compound & space group & case & functional & remark & work function φ [eV] \\
\hline
Ti$_3$B$_4$ & Immm, orthorhombic & (100) face, 4.5 Å thick layer & MS-PBEl & - & 3.80 \\
α-TiAu & - & (100) face, 6.6 Å thick layer & r²SCAN & - & 3.77 \\
TaWN & P4/nmm, tetragonal & (100) face, 4.6 Å thick layer & GGA-PBEsol & - & 4.18 \\
U$_2$CrN$_3$ & Immm, orthorhombic & (010) face, 7.4 Å thick layer & r²SCAN & doubtful & 2.71 \\